Computed values

We ran r2SCAN+U on InNiCsF6 (Imma, no. 74) and found that its calculated band gap is 3.87 eV.